Pb2CGe in P-4m2
functional: PBEsol
remark: doubtful
mean Fermi velocity: 4.131 10⁵ m/s